Relaxed structures from a DFT study of these cases:
- the reaction Zr(CH3COO)* + F* + CH3COOH(g) → Zr(CH3COO)2* + HF(g) at the added Zr atom (originally bonded to 6 F) on β-ZrF4(100) with one added ZrF4 unit
- the reaction Zr(CH3COO)2* + 2 F* → ZrF2(CH3COO)2(g) at the added Zr atom (originally bonded to 6 F) on β-ZrF4(100) with one added ZrF4 unit
- the reaction Zr* + 4 F* → ZrF4(g) at the added Zr atom (originally bonded to 6 F) on β-ZrF4(100) with one added ZrF4 unit
- the reaction Zr* + 4 F* + 2 CH3COOH(g) → ZrF2(CH3COO)2(g) + 2 HF(g) at the added Zr atom (originally bonded to 6 F) on β-ZrF4(100) with one added ZrF4 unit
- the etch reaction ZrF4(s) + 2 CH3COOH(g) → ZrF2(CH3COO)2(g) + 2 HF(g) of bulk ZrF4 (C2/c)
- the added Zr atom (originally bonded to 6 F) carrying 1 CH3COO (the surface has 1 F fewer) on β-ZrF4(100) with one added ZrF4 unit
- the added Zr atom (originally bonded to 6 F) carrying 2 CH3COO (the surface has 2 F fewer) on β-ZrF4(100) with one added ZrF4 unit

They can include metastable forms and reference structures, such as a clean host or a free molecule. Learned potentials proposed many of the starting structures, and made any amorphous part.

A slab (4 C, 130 F, 6 H, 4 O and 33 Zr atoms), relaxed in r2SCAN+rVV10 with the first 54 atoms held:
177
Lattice="12.5928 0 0 3.1541 12.1914 0 0 0 35" pbc="T T F"
F 8.293 0.229 6.013
F 3.203 1.425 6
F 3.574 6.325 6.014
F 11.076 7.521 6
F 10.513 4.226 6.604
F 6.764 6.041 6.618
F 5.794 10.322 6.604
F 14.638 12.137 6.617
F 1.495 4.386 6.896
F 9.369 10.482 6.896
F 5.878 0.895 7.079
F 13.751 6.991 7.079
F 4.005 3.724 7.285
F 11.879 9.819 7.285
Zr 4.113 1.719 7.613
Zr 2.83 5.574 7.57
Zr 11.987 7.815 7.613
Zr 10.704 11.67 7.57
F 10.845 2.102 8.087
F 6.126 8.197 8.088
F 8.74 5.354 8.188
F 4.021 11.45 8.188
F 11.486 5.972 8.32
F 6.767 12.068 8.32
F 4.787 5.819 8.4
F 12.66 11.915 8.4
Zr 11.532 0.152 8.48
Zr 10.416 4.125 8.471
Zr 6.812 6.248 8.48
Zr 5.697 10.221 8.471
F 7.436 0.999 9.049
F 2.662 2.151 9
F 2.717 7.094 9.049
F 10.536 8.247 9.001
F 0.376 1.393 9.327
F 5.309 2.244 9.284
F 8.855 3.015 9.265
F 12.305 3.808 9.312
F 6.688 4.335 9.289
F 8.249 7.488 9.327
F 13.182 8.34 9.285
F 4.135 9.111 9.265
F 7.586 9.904 9.312
F 14.561 10.431 9.289
F 2.225 4.56 9.396
F 10.1 10.656 9.396
F 10.72 0.757 10.428
Zr 7.088 2.545 10.386
Zr 1.327 2.974 10.4
F 10.132 5.055 10.414
F 6.001 6.853 10.428
Zr 2.369 8.641 10.386
Zr 9.201 9.069 10.4
F 5.413 11.15 10.414
F 6.198 0.958 11.43
F 14.053 7.066 11.444
F 11.024 9.458 11.408
F 1.843 1.19 11.45
F 8.638 1.63 11.487
F 3.092 3.354 11.488
F 5.624 3.496 11.549
F 8.037 4.039 11.466
F 13.394 4.642 11.542
F 9.71 7.302 11.462
F 3.92 7.738 11.512
F 7.551 8.552 11.548
F 3.317 10.14 11.473
F 12.293 2.447 11.568
F 13.511 9.573 11.566
F 8.685 10.719 11.567
Zr 9.385 5.387 12.339
F 7.49 6.175 12.341
Zr 4.668 11.484 12.345
F 12.224 0.09 12.357
Zr 10.607 1.462 12.365
F 10.308 3.484 12.36
Zr 5.895 7.558 12.37
F 5.577 9.583 12.396
F 5.078 5.702 12.784
F 11.388 5.691 12.776
F 6.673 11.785 12.767
F 12.992 11.778 12.783
F 4.593 1.794 13.119
Zr 12.149 9.915 13.133
F 10.594 11.348 13.062
Zr 4.295 3.815 13.166
F 2.676 5.171 13.158
Zr 13.392 5.987 13.175
F 12.454 7.896 13.232
Zr 8.683 12.105 13.163
F 10.363 9.002 13.762
F 2.228 7.403 13.878
F 1.507 0.633 13.971
F 6.868 1.292 13.986
F 9.287 1.8 13.967
F 2.649 2.808 14.026
F 13.063 4.003 14.007
F 8.67 4.301 14.008
F 9.363 6.701 13.986
F 7.156 7.946 14.035
F 11.792 1.837 14.081
F 6.219 3.66 14.059
F 4.646 7.918 14.051
F 14.068 9.765 14.082
F 8.362 10.264 14.106
F 3.928 10.403 14.068
F 4.833 0.3 15.134
Zr 0.97 2.306 15.121
Zr 7.827 2.743 15.125
F 4.123 4.53 15.108
F 12.874 6.214 15.115
Zr 8.905 8.426 15.098
Zr 3.067 8.799 15.101
F 11.913 10.634 15.101
F 10.869 7.726 15.782
F 8.159 0.884 16.118
F 0.22 0.658 16.191
F 9.549 3.027 16.238
F 3.484 6.996 16.173
F 13.907 8.258 16.175
F 7.346 9.22 16.217
F 2.622 1.428 16.258
F 6.095 2.331 16.314
F 1.868 3.838 16.25
F 7.483 4.42 16.317
F 9.771 9.899 16.332
F 8.396 6.948 16.44
F 4.728 9.202 16.41
F 15.163 10.325 16.437
F 12.131 3.049 16.457
Zr 3.313 5.119 17.041
Zr 11.216 11.219 17.043
F 13.278 11.874 17.018
Zr 4.53 1.195 17.063
F 5.372 5.437 17.104
Zr 12.345 7.263 17.135
F 11.47 5.437 17.199
F 6.812 11.493 17.348
F 14.039 5.984 17.367
F 12.178 9.462 17.434
F 9.379 12.158 17.357
F 4.006 3.18 17.457
Zr 15.141 11.828 17.822
Zr 7.279 5.768 17.896
F 6.185 7.568 17.877
Zr 6.112 9.646 17.906
Zr 10.736 3.537 17.991
F 9.203 4.962 18.14
F 4.447 11.188 18.127
F 10.533 7.648 18.229
F 11.747 1.518 18.45
F 7.953 9.424 18.767
F 9.419 2.524 18.907
F 3.454 5.378 18.906
O 11.647 12.117 18.932
F 4.524 1.139 18.954
O 13.028 7.541 19.064
O 10.346 10.409 19.113
F 6.705 4.599 19.251
F 8.137 6.984 19.312
F 11.828 4.072 19.444
F 14.53 10.878 19.356
F 5.386 9.35 19.631
C 10.929 11.396 19.689
Zr 9.586 8.39 19.971
C 12.801 8.121 20.185
O 11.697 8.623 20.492
H 14.614 8.988 20.798
F 9.889 6.916 21.13
H 1.912 7.259 21.103
C 13.945 8.193 21.135
C 10.773 11.724 21.119
H 8.185 0.429 21.35
H 9.713 11.861 21.336
F 8.883 9.498 21.356
H 11.108 10.882 21.727
H 13.6 8.415 22.14

A slab (4 C, 130 F, 6 H, 4 O and 33 Zr atoms), relaxed in r2SCAN+rVV10 with the first 54 atoms held:
177
Lattice="12.5928 0 0 3.1541 12.1914 0 0 0 35" pbc="T T F"
F 8.293 0.229 6.013
F 3.203 1.425 6
F 3.574 6.325 6.014
F 11.076 7.521 6
F 10.513 4.226 6.604
F 6.764 6.041 6.618
F 5.794 10.322 6.604
F 14.638 12.137 6.617
F 1.495 4.386 6.896
F 9.369 10.482 6.896
F 5.878 0.895 7.079
F 13.751 6.991 7.079
F 4.005 3.724 7.285
F 11.879 9.819 7.285
Zr 4.113 1.719 7.613
Zr 2.83 5.574 7.57
Zr 11.987 7.815 7.613
Zr 10.704 11.67 7.57
F 10.845 2.102 8.087
F 6.126 8.197 8.088
F 8.74 5.354 8.188
F 4.021 11.45 8.188
F 11.486 5.972 8.32
F 6.767 12.068 8.32
F 4.787 5.819 8.4
F 12.66 11.915 8.4
Zr 11.532 0.152 8.48
Zr 10.416 4.125 8.471
Zr 6.812 6.248 8.48
Zr 5.697 10.221 8.471
F 7.436 0.999 9.049
F 2.662 2.151 9
F 2.717 7.094 9.049
F 10.536 8.247 9.001
F 0.376 1.393 9.327
F 5.309 2.244 9.284
F 8.855 3.015 9.265
F 12.305 3.808 9.312
F 6.688 4.335 9.289
F 8.249 7.488 9.327
F 13.182 8.34 9.285
F 4.135 9.111 9.265
F 7.586 9.904 9.312
F 14.561 10.431 9.289
F 2.225 4.56 9.396
F 10.1 10.656 9.396
F 10.72 0.757 10.428
Zr 7.088 2.545 10.386
Zr 1.327 2.974 10.4
F 10.132 5.055 10.414
F 6.001 6.853 10.428
Zr 2.369 8.641 10.386
Zr 9.201 9.069 10.4
F 5.413 11.15 10.414
F 6.222 0.952 11.439
F 1.814 1.183 11.439
F 14.062 7.056 11.44
F 8.644 1.646 11.492
F 3.083 3.313 11.504
F 8.034 4.05 11.466
F 13.371 4.653 11.51
F 9.704 7.291 11.458
F 3.913 7.734 11.502
F 10.99 9.467 11.45
F 13.494 9.555 11.549
F 3.308 10.149 11.473
F 8.69 10.749 11.533
F 12.277 2.456 11.561
F 5.634 3.488 11.567
F 7.56 8.558 11.566
Zr 4.661 11.493 12.343
F 12.203 0.09 12.391
Zr 10.601 1.461 12.373
F 10.295 3.487 12.401
Zr 9.379 5.382 12.36
F 7.493 6.187 12.359
Zr 5.889 7.559 12.357
F 5.567 9.581 12.382
F 6.658 11.803 12.741
F 12.953 11.771 12.746
F 5.095 5.694 12.759
F 11.394 5.695 12.768
F 4.595 1.786 13.107
F 2.687 5.149 13.066
Zr 13.409 5.973 13.133
Zr 4.311 3.817 13.182
F 12.507 7.889 13.243
Zr 12.16 9.907 13.169
F 10.556 11.289 13.184
Zr 8.673 12.092 13.156
F 10.416 8.913 13.823
F 2.238 7.303 13.949
F 1.511 0.69 13.955
F 6.866 1.293 13.973
F 9.288 1.758 13.996
F 13.122 4.012 13.982
F 8.623 4.271 14.05
F 9.367 6.708 13.982
F 4.602 7.903 14.004
F 14.178 9.746 13.98
F 8.229 10.166 13.955
F 11.795 1.891 14.072
F 2.728 2.834 14.135
F 7.075 7.937 14.076
F 3.963 10.448 14.067
F 6.178 3.64 14.151
F 4.814 0.246 15.105
Zr 0.97 2.323 15.142
F 4.12 4.711 15.074
F 12.772 6.203 15.085
Zr 8.832 8.466 15.069
Zr 3.084 8.815 15.069
F 12.095 10.523 15.122
Zr 7.825 2.678 15.181
F 9.763 10.21 15.865
F 10.58 7.765 16.116
F 13.907 8.259 16.067
F 12.712 0.669 16.152
F 8.115 0.753 16.158
F 9.577 2.948 16.247
F 8.206 6.839 16.229
F 4.833 9.291 16.207
F 2.534 1.443 16.305
F 6.099 2.22 16.326
F 1.87 3.933 16.25
F 3.539 7.098 16.278
F 7.503 9.225 16.442
F 12.164 3.089 16.463
F 7.488 4.279 16.506
F 15.183 10.278 16.505
Zr 4.482 1.149 17.047
Zr 3.36 5.152 17.036
F 11.366 5.414 17.045
Zr 12.377 7.206 16.97
Zr 11.109 11.073 17.147
F 5.423 5.46 17.176
F 6.736 11.484 17.217
F 4.049 3.186 17.311
F 13.166 11.746 17.255
F 14.082 6.094 17.423
F 12.194 9.321 17.404
F 9.274 12.099 17.472
Zr 15.1 11.849 17.838
Zr 7.349 5.875 17.899
F 6.21 7.633 17.925
Zr 5.925 9.697 17.896
Zr 10.73 3.564 17.977
F 4.469 11.358 18.06
F 9.225 5.019 18.2
F 9.92 9.596 18.243
F 11.686 1.566 18.403
F 12.121 7.19 18.847
F 4.349 1.165 18.934
F 9.383 2.557 18.894
F 3.44 5.23 18.914
F 8.45 7.367 18.935
O 11.278 11.716 19.079
F 4.663 9.164 19.208
F 7.428 9.812 19.223
F 11.847 4.111 19.406
F 6.809 5.053 19.507
F 14.728 11.077 19.515
H 7.143 1.821 20.031
Zr 9.252 8.941 20.128
C 10.469 11.908 20.069
O 9.654 11.048 20.46
C 7.39 1.036 20.749
O 10.165 7.13 20.89
O 11.255 9.004 20.948
H 8.421 1.223 21.05
C 11.239 7.746 21.19
H 12.477 6.052 21.37
H 6.714 1.071 21.596
H 13.302 7.622 21.661
F 8.141 8.989 21.654
C 12.39 7.047 21.801
H 12.196 6.941 22.872

A slab (4 C, 130 F, 6 H, 4 O and 33 Zr atoms), relaxed in r2SCAN+rVV10 with the first 54 atoms held:
177
Lattice="12.5928 0 0 3.1541 12.1914 0 0 0 35" pbc="T T F"
F 8.293 0.229 6.013
F 3.203 1.425 6
F 3.574 6.325 6.014
F 11.076 7.521 6
F 10.513 4.226 6.604
F 6.764 6.041 6.618
F 5.794 10.322 6.604
F 14.638 12.137 6.617
F 1.495 4.386 6.896
F 9.369 10.482 6.896
F 5.878 0.895 7.079
F 13.751 6.991 7.079
F 4.005 3.724 7.285
F 11.879 9.819 7.285
Zr 4.113 1.719 7.613
Zr 2.83 5.574 7.57
Zr 11.987 7.815 7.613
Zr 10.704 11.67 7.57
F 10.845 2.102 8.087
F 6.126 8.197 8.088
F 8.74 5.354 8.188
F 4.021 11.45 8.188
F 11.486 5.972 8.32
F 6.767 12.068 8.32
F 4.787 5.819 8.4
F 12.66 11.915 8.4
Zr 11.532 0.152 8.48
Zr 10.416 4.125 8.471
Zr 6.812 6.248 8.48
Zr 5.697 10.221 8.471
F 7.436 0.999 9.049
F 2.662 2.151 9
F 2.717 7.094 9.049
F 10.536 8.247 9.001
F 0.376 1.393 9.327
F 5.309 2.244 9.284
F 8.855 3.015 9.265
F 12.305 3.808 9.312
F 6.688 4.335 9.289
F 8.249 7.488 9.327
F 13.182 8.34 9.285
F 4.135 9.111 9.265
F 7.586 9.904 9.312
F 14.561 10.431 9.289
F 2.225 4.56 9.396
F 10.1 10.656 9.396
F 10.72 0.757 10.428
Zr 7.088 2.545 10.386
Zr 1.327 2.974 10.4
F 10.132 5.055 10.414
F 6.001 6.853 10.428
Zr 2.369 8.641 10.386
Zr 9.201 9.069 10.4
F 5.413 11.15 10.414
F 6.181 0.963 11.433
F 14.052 7.062 11.439
F 11.021 9.463 11.411
F 1.844 1.191 11.452
F 8.635 1.626 11.487
F 3.102 3.355 11.477
F 8.037 4.036 11.467
F 13.398 4.635 11.549
F 9.714 7.305 11.462
F 3.921 7.738 11.51
F 3.32 10.139 11.475
F 12.294 2.446 11.57
F 5.624 3.488 11.554
F 7.554 8.553 11.552
F 13.511 9.575 11.563
F 8.688 10.725 11.562
Zr 9.386 5.39 12.336
F 7.492 6.174 12.329
Zr 4.67 11.483 12.346
F 12.224 0.088 12.355
Zr 10.608 1.463 12.364
F 10.308 3.483 12.356
Zr 5.895 7.559 12.372
F 5.583 9.586 12.398
F 5.079 5.702 12.786
F 11.387 5.692 12.768
F 6.676 11.795 12.774
F 12.989 11.78 12.779
Zr 12.15 9.916 13.133
F 10.593 11.349 13.072
F 4.593 1.794 13.174
Zr 4.292 3.815 13.16
F 2.678 5.179 13.16
Zr 13.388 5.989 13.177
F 12.449 7.897 13.216
Zr 8.689 12.102 13.167
F 10.373 9.006 13.776
F 6.886 1.317 13.949
F 2.218 7.411 13.867
F 1.505 0.624 13.974
F 9.3 1.804 13.97
F 2.613 2.818 13.978
F 13.05 4.021 14.026
F 8.676 4.308 14.006
F 9.361 6.707 13.987
F 4.638 7.923 14.044
F 7.149 7.921 14.041
F 11.8 1.831 14.083
F 6.224 3.679 14.058
F 14.063 9.767 14.078
F 8.347 10.238 14.073
F 3.927 10.4 14.069
Zr 0.976 2.307 15.116
Zr 7.827 2.753 15.112
F 4.117 4.492 15.108
F 12.851 6.241 15.107
Zr 8.903 8.43 15.101
Zr 3.055 8.797 15.097
F 11.924 10.644 15.102
F 4.934 0.253 15.168
F 10.807 7.748 15.824
F 8.147 0.875 16.099
F 3.481 6.974 16.137
F 0.277 0.678 16.227
F 2.695 1.421 16.197
F 9.544 3.033 16.229
F 13.921 8.264 16.186
F 7.319 9.225 16.194
F 6.113 2.33 16.312
F 1.884 3.793 16.268
F 7.486 4.429 16.317
F 9.746 9.965 16.313
F 12.122 3.057 16.448
F 4.703 9.169 16.422
F 15.161 10.349 16.42
F 8.372 6.966 16.469
Zr 3.322 5.11 17.034
Zr 11.224 11.229 17.038
F 13.282 11.903 17.013
Zr 4.555 1.195 17.075
F 5.382 5.47 17.071
F 11.448 5.435 17.208
Zr 12.357 7.258 17.151
F 14.057 5.949 17.328
F 6.836 11.486 17.335
F 12.161 9.479 17.421
F 4.041 3.18 17.461
F 9.421 12.19 17.472
Zr 15.138 11.833 17.828
Zr 7.269 5.764 17.902
F 6.194 7.581 17.928
Zr 6.091 9.661 17.879
Zr 10.731 3.536 17.982
F 4.453 11.161 18.102
F 9.186 4.958 18.157
F 10.517 7.686 18.281
F 11.75 1.532 18.444
F 7.995 9.423 18.677
F 9.398 2.494 18.855
F 3.484 5.372 18.894
F 12.961 7.472 18.941
F 4.448 1.136 18.963
O 11.719 11.984 18.978
F 6.671 4.566 19.223
O 10.346 10.337 19.207
F 8.105 6.931 19.414
F 14.583 10.946 19.402
F 11.788 4.065 19.469
F 5.529 9.441 19.669
C 11.028 11.272 19.762
Zr 9.466 8.442 19.917
O 10.244 6.711 20.951
O 11.349 8.579 21.001
H 12.796 5.863 21.184
C 11.02 11.542 21.213
C 11.315 7.331 21.272
H 7.896 0.428 21.369
F 8.57 9.195 21.417
H 11.934 11.111 21.63
H 10.162 11.087 21.7
C 12.453 6.621 21.892
H 13.261 7.308 22.124
H 12.11 6.097 22.785

A slab (4 C, 130 F, 6 H, 4 O and 33 Zr atoms), relaxed in r2SCAN+rVV10 with the first 54 atoms held:
177
Lattice="12.5928 0 0 3.1541 12.1914 0 0 0 35" pbc="T T F"
F 8.293 0.229 6.013
F 3.203 1.425 6
F 3.574 6.325 6.014
F 11.076 7.521 6
F 10.513 4.226 6.604
F 6.764 6.041 6.618
F 5.794 10.322 6.604
F 14.638 12.137 6.617
F 1.495 4.386 6.896
F 9.369 10.482 6.896
F 5.878 0.895 7.079
F 13.751 6.991 7.079
F 4.005 3.724 7.285
F 11.879 9.819 7.285
Zr 4.113 1.719 7.613
Zr 2.83 5.574 7.57
Zr 11.987 7.815 7.613
Zr 10.704 11.67 7.57
F 10.845 2.102 8.087
F 6.126 8.197 8.088
F 8.74 5.354 8.188
F 4.021 11.45 8.188
F 11.486 5.972 8.32
F 6.767 12.068 8.32
F 4.787 5.819 8.4
F 12.66 11.915 8.4
Zr 11.532 0.152 8.48
Zr 10.416 4.125 8.471
Zr 6.812 6.248 8.48
Zr 5.697 10.221 8.471
F 7.436 0.999 9.049
F 2.662 2.151 9
F 2.717 7.094 9.049
F 10.536 8.247 9.001
F 0.376 1.393 9.327
F 5.309 2.244 9.284
F 8.855 3.015 9.265
F 12.305 3.808 9.312
F 6.688 4.335 9.289
F 8.249 7.488 9.327
F 13.182 8.34 9.285
F 4.135 9.111 9.265
F 7.586 9.904 9.312
F 14.561 10.431 9.289
F 2.225 4.56 9.396
F 10.1 10.656 9.396
F 10.72 0.757 10.428
Zr 7.088 2.545 10.386
Zr 1.327 2.974 10.4
F 10.132 5.055 10.414
F 6.001 6.853 10.428
Zr 2.369 8.641 10.386
Zr 9.201 9.069 10.4
F 5.413 11.15 10.414
F 6.211 0.955 11.435
F 1.819 1.185 11.441
F 14.061 7.053 11.434
F 8.641 1.643 11.492
F 3.086 3.326 11.502
F 8.032 4.049 11.47
F 13.381 4.648 11.519
F 9.704 7.292 11.453
F 3.913 7.735 11.503
F 10.99 9.464 11.454
F 3.309 10.146 11.478
F 8.69 10.746 11.533
F 12.279 2.455 11.562
F 5.631 3.487 11.563
F 7.558 8.558 11.56
F 13.496 9.558 11.551
Zr 4.663 11.491 12.345
F 12.206 0.088 12.388
Zr 10.601 1.462 12.374
F 10.295 3.486 12.395
Zr 9.38 5.383 12.357
F 7.491 6.186 12.362
Zr 5.889 7.56 12.356
F 5.568 9.583 12.382
F 6.662 11.805 12.746
F 12.955 11.774 12.748
F 5.088 5.697 12.761
F 11.395 5.694 12.756
F 4.597 1.79 13.13
F 2.686 5.155 13.102
Zr 13.404 5.976 13.137
Zr 4.313 3.818 13.182
F 12.499 7.89 13.23
Zr 12.161 9.909 13.166
F 10.56 11.293 13.171
Zr 8.679 12.094 13.157
F 10.429 8.923 13.847
F 2.231 7.328 13.92
F 1.512 0.679 13.956
F 6.878 1.304 13.954
F 9.293 1.767 13.998
F 13.1 4.019 13.99
F 9.382 6.72 13.966
F 4.609 7.902 14.011
F 14.162 9.753 13.998
F 8.243 10.166 13.958
F 11.799 1.882 14.072
F 2.699 2.838 14.09
F 6.205 3.657 14.12
F 8.644 4.286 14.058
F 7.078 7.952 14.06
F 3.969 10.434 14.08
F 4.859 0.237 15.114
Zr 0.975 2.329 15.13
F 4.145 4.645 15.099
F 12.77 6.214 15.084
Zr 8.832 8.457 15.07
Zr 3.078 8.801 15.069
F 12.068 10.553 15.116
Zr 7.819 2.695 15.173
F 9.743 10.202 15.901
F 10.558 7.753 16.143
F 13.916 8.242 16.085
F 12.748 0.666 16.151
F 8.086 0.767 16.151
F 1.882 3.929 16.25
F 8.151 6.808 16.158
F 3.517 7.051 16.239
F 2.57 1.47 16.268
F 6.079 2.233 16.298
F 9.565 2.941 16.257
F 4.8 9.224 16.282
F 7.498 9.201 16.445
F 12.165 3.076 16.458
F 7.472 4.281 16.512
F 15.18 10.275 16.484
Zr 12.369 7.2 17.003
Zr 4.488 1.141 17.053
Zr 3.371 5.139 17.058
F 11.369 5.405 17.063
Zr 11.121 11.092 17.118
F 6.701 11.478 17.106
F 13.2 11.801 17.124
F 5.43 5.518 17.193
F 4.066 3.181 17.375
F 14.073 6.081 17.448
F 12.203 9.346 17.369
F 9.302 12.129 17.539
Zr 15.089 11.849 17.804
Zr 7.385 5.891 17.901
Zr 5.954 9.722 17.906
Zr 10.742 3.538 17.982
F 6.277 7.67 18.036
F 4.445 11.308 18.057
F 9.22 4.954 18.211
F 9.963 9.65 18.294
F 11.73 1.551 18.41
F 8.688 7.368 18.718
F 4.203 1.076 18.919
F 9.426 2.499 18.916
F 3.452 5.26 18.931
F 12.066 7.25 18.861
F 7.532 10 19.124
O 11.505 11.655 19.05
F 11.868 4.081 19.397
F 4.914 9.298 19.445
F 6.841 5.105 19.52
F 14.642 11.049 19.462
Zr 9.189 8.927 20.092
C 11.196 11.492 20.285
O 10.393 10.622 20.691
H 8.8 1.199 20.847
O 7.427 7.903 20.907
F 10.372 7.794 21.017
C 8.728 0.193 21.257
H 12.904 12.01 21.371
C 7.258 8.812 21.781
O 8.123 9.752 21.802
H 5.226 9.134 22.114
H 8.227 0.174 22.22
C 6.091 8.796 22.692
H 5.887 7.777 23.015
H 6.246 9.462 23.535

A molecule (4 C, 2 F, 6 H, 4 O and 1 Zr atoms), relaxed in r2SCAN+rVV10:
17
pbc="F F F"
Zr 0.313 -1.537 -0.356
F 2.009 -2.387 -0.518
F -0.919 -2.942 -0.716
O -0.146 -1.385 1.735
C 0.549 -0.311 1.892
C 0.596 0.345 3.226
O 1.159 0.152 0.89
H 1.324 1.15 3.235
H 0.823 -0.398 3.989
H -0.397 0.74 3.449
O 0.5 -0.357 -2.14
C -0.556 0.338 -1.886
C -0.958 1.427 -2.815
O -1.205 0.069 -0.839
H -0.207 2.218 -2.762
H -0.956 1.053 -3.838
H -1.931 1.825 -2.546

A molecule (4 C, 2 F, 6 H, 4 O and 1 Zr atoms), relaxed in r2SCAN+rVV10:
17
pbc="F F F"
Zr 0.619 0.641 -0.317
F 1.31 1.873 0.957
F 1.067 0.596 -2.165
O 0.549 -1.312 0.6
C 1.826 -1.466 0.529
C 2.452 -2.702 1.068
O 2.503 -0.54 0.003
H 2.319 -2.714 2.151
H 1.932 -3.575 0.673
H 3.509 -2.736 0.824
O -0.841 2.266 -0.85
C -1.795 1.496 -0.552
C -3.219 1.906 -0.677
O -1.506 0.315 -0.128
H -3.708 1.257 -1.405
H -3.295 2.943 -0.989
H -3.723 1.751 0.277
